rev-vdW-DF2 predicts that trigonal Pt5SSe6Te3 [P3m1, trigonal] ((0001) plane strained biaxially by -1%) has a DOS within ~0.4 eV of E_F of 0.371 states/eV per atom, a strain energy of 2.189 meV atom⁻¹ and an average of the two in-plane principal stresses (tension taken as positive) of -1.617 GPa.
PBE+D3 gives tetragonal LiBeAs (lithium beryllium arsenide) [P4/nmm, tetragonal] ((110) plane strained biaxially by +2.25%) (remark: doubtful; without LO-TO splitting) a highest-frequency Γ mode without LO–TO splitting of 713 cm^-1.
DFT-PBEsol predicts that hexagonal CuGaSe2 (copper gallium selenide) [P63/mmc, hexagonal] has a DOS within ~0.2 eV of E_F of 0.054 states/eV per atom.
GFN1-xTB (tight binding) gives trigonal SnSi2Ge3 [P3m1, trigonal] a frequency of the lowest Γ-point optical mode (negative values denote imaginary frequencies) of 24.92 cm^-1.
SCAN predicts that L12 NbZn3 [Pm-3m, cubic] has a DOS within ~0.2 eV of E_F of 0.319 states/eV per atom and a Fermi velocity averaged over the Fermi surface of 5.820 10⁵ m/s.
DFT (r2SCAN) predicts that orthorhombic ScBa2Cu3O7 (scandium barium copper oxide) [Pmmm, orthorhombic] has a volume per atom of 13 Å3/atom.
DFT (LDA) predicts that rhombohedral AlBAs2 [R3m, rhombohedral] has a volume per atom of 18 Å3/atom.
PBE+U predicts that hexagonal Cs2MnGe3O9 [P63/m, hexagonal] has a volume per atom of 16 Å3/atom.
DFT-PBEsol gives monoclinic PtPd2Ni3Si3 (platinum palladium nickel silicide) [Pm, monoclinic] ((001) plane strained biaxially by -2%) a DOS within ~0.2 eV of E_F of 0.219 states/eV per atom.
PET-OMAD-S (machine-learned potential) predicts that trigonal SnSi3 (tin silicide) [P3m1, trigonal] (-1.6% uniaxial deformation along [11-20]) has a volume per atom of 23 Å3/atom.
DFT-PBE gives 4H-SiC (starting from the P63mc structure) an energy relative to the R3m phase of -0.28 meV atom⁻¹.
WC gives hcp Ir [P63/mmc] (+1.5% biaxial strain in the (11-20) plane) (remark: doubtful) a Fermi velocity averaged over the Fermi surface of 5.135 10⁵ m/s.
DFT-PBE gives orthorhombic Ta-Nb-Ru-Pt compound TaNbRu5Pt [Pmm2, orthorhombic] ((001) plane strained biaxially by -1%) a volume per atom of 15 Å3/atom.
revPBE gives trigonal Mg6Se5Te [P3m1, trigonal] an orientationally averaged effective hole mass (harmonic average) of 0.541 m0.
DFT-PBEsol predicts that tetragonal Sr2HfTiO6 (strontium hafnium titanium oxide) [P4/mmm, tetragonal] ((110) plane strained biaxially by +3%) has a strain energy of 25.46 meV atom⁻¹ and an average of the two in-plane principal stresses (tension taken as positive) of 10.24 GPa.
DFT-PBEsol predicts that monoclinic SnSiO4 [P2, monoclinic] (-4.5% uniaxial deformation along [010]) has an electron band mass of 0.44 m0.